Simulation summary

Crystal	Symmetry	System	Method	Remark	Result
InGeBiS	P3m1	-	LDA (VWN)	-	calculated smallest direct gap 0.375 eV
SiGe	R-3m	ε_biax = -0.75% in the (0001) plane	DFT (r2SCAN)	-	calculated smallest direct gap 0.883 eV
Sc2Se2O6ClF	Pm	-	r²SCAN+D3(BJ)	-	calculated smallest direct gap 4.607 eV
Cd4ZnS2Se3	R3m	ε_biax = -2% in the (0001) plane	DD-r²SCANH	-	calculated smallest direct gap 1.912 eV
GaAl2InAs2Sb2	Pm	ε_biax = -1.5% in the (010) plane	hybrid DFT (HSE06)	-	calculated smallest direct gap 0.782 eV; energy relative to the unstrained structure 4.895 meV atom⁻¹; mean biaxial stress (tension positive) -1.927 GPa
Sc2HgSe2Te2	C2	same cell size and shape as HgGa2Se2Te2	DFT (LDA)	-	calculated smallest direct gap 1.300 eV
CaMgTl2I6	Pm	-	mBJ	-	calculated smallest direct gap 3.825 eV
ZrZnAg2Te4	I-4	-	DFT (r2SCAN)	-	calculated smallest direct gap 1.350 eV
Au2AgTeSe3I	Cm	same cell size and shape as AgAu2TeSe3Br	hybrid DFT (HSE06)	doubtful: it relaxed to a cell whose proportions differ from the given one's by over 8%	calculated smallest direct gap 1.747 eV
LiBiS2	R-3m	-0.75% biaxial strain in the (0001) plane	evGW@r²SCAN	-	calculated smallest direct gap 2.275 eV
Al2GaP3	Cmc2_1	-	hybrid DFT (HSE06)	-	calculated smallest direct gap 2.628 eV
MgCd2SeTe2	Imm2	-	DFT (r2SCAN)	-	calculated smallest direct gap 1.467 eV
HfZnN2	I-42d	ε_biax = +0.8% in the (001) plane	HSEsol	-	calculated smallest direct gap 3.789 eV
CdMgSe2	R3m	-	DD-PBE0+SOC	-	calculated smallest direct gap 2.405 eV
LuBa2O3F	P4/nmm	-	hybrid DFT (HSE06)	-	calculated smallest direct gap 4.845 eV; mh* (harmonic average over directions) 1.176 m0; Hill shear modulus 40.50 GPa; VRH Young's modulus 105.1 GPa; C11 148.2 GPa; C12 54.94 GPa
Al2InP3	P3m1	external pressure of 1 GPa	hybrid DFT (HSE06)	-	calculated smallest direct gap 2.841 eV